First-principles data

Task: estimate the DFT (r2SCAN) result for MgMnO3 in #148 (start: r²SCAN).
Answer: band gap of the r2SCAN run from which G0W0 starts 2.50 eV

Q: What does DFT (r2SCAN) give for MnO2 in #87 (start: r²SCAN)?
A: The band gap of the r2SCAN run from which G0W0 starts is 1.43 eV.

Task: estimate the DFT (r2SCAN) result for CuMnVO4 in Cmcm (start: r²SCAN).
Answer: band gap of the r2SCAN run from which G0W0 starts 1.33 eV

Q: What does DFT (r2SCAN) give for CaCu3Sn4O12 in Im-3 (start: r²SCAN)?
A: The band gap of the r2SCAN run from which G0W0 starts is 1.73 eV.

Task: estimate the DFT (r2SCAN) result for ZnMnFe4O8 in #216 (start: r²SCAN).
Answer: band gap of the r2SCAN run from which G0W0 starts 0.49 eV

Q: What does DFT (r2SCAN) give for Mg4VO5 in #87 (start: r²SCAN)?
A: The band gap of the r2SCAN run from which G0W0 starts is 2.04 eV.